1. delafossite CoPtO2, Au dopant on a Pt site, substituted fraction x = 1/7: HSE03 (remark: doubtful: the average over energy may be far from the value at the Fermi level itself, and can even change the other way) average DOS within approximately ±0.4 eV of the Fermi level 0.091 states/eV per atom
2. TaBaSe3 in No. 194, Sr dopant on a Ba site, substituted fraction x = 1/6: DFT (PBEsol) average DOS within approximately ±0.4 eV of the Fermi level 0.369 states/eV per atom
3. Al2Cu2Ag3 in No. 160, Rh dopant on a Cu site (next to 6 Ag and 6 Cu), substituted fraction x = 1/8: DFT-LDA average DOS within approximately ±0.4 eV of the Fermi level 0.323 states/eV per atom
4. Zr3AlO in Cmcm: r2SCAN+SOC average DOS within approximately ±0.4 eV of the Fermi level 0.546 states/eV per atom
5. Al4InAu3Ca2 in No. 115: DFT (PBEsol) average DOS within approximately ±0.4 eV of the Fermi level 0.411 states/eV per atom
6. Pt3CaB in No. 162: rMS-RPBEl average DOS within approximately ±0.4 eV of the Fermi level 0.286 states/eV per atom
7. L12 Rh3Ta, Ru dopant on a Ta site, substituted fraction x = 1/8: HSE06 hybrid DFT average DOS within approximately ±0.4 eV of the Fermi level 0.538 states/eV per atom
8. La8SiSb5 in I-4, neutral Si-on-Sb antisite (site 1 of 2), 28-atom cell: r2SCAN meta-GGA (remark: doubtful: the average over energy may be far from the value at the Fermi level itself, and can even change the other way) average DOS within approximately ±0.4 eV of the Fermi level 0.858 states/eV per atom
9. Pt2PdNi6 in P42/mnm: DFT (PBEsol) average DOS within approximately ±0.4 eV of the Fermi level 1.455 states/eV per atom, spin polarization ratio near the Fermi energy -54.03 %, maximum site-projected spin moment 0.750 μ_B
10. Ga4N2PAs in No. 6, neutral Ga-on-As antisite, 32-site supercell: HISS average DOS within approximately ±0.4 eV of the Fermi level 0.057 states/eV per atom
11. Al5Ni2Co2Ru in No. 8, Zn dopant on a Co site (14-fold site), substituted fraction x = 1/6: DFT (PBEsol) average DOS within approximately ±0.4 eV of the Fermi level 0.477 states/eV per atom, spin polarization ratio near the Fermi energy -4.33 %, net magnetic moment of the simulation cell (spin only) 2.684 μ_B, maximum site-projected spin moment 0.539 μ_B
12. Ti3Se4 in No. 176, Br dopant on a Se site (4-fold site), substituted fraction x = 1/16: HSE12 average DOS within approximately ±0.4 eV of the Fermi level 0.299 states/eV per atom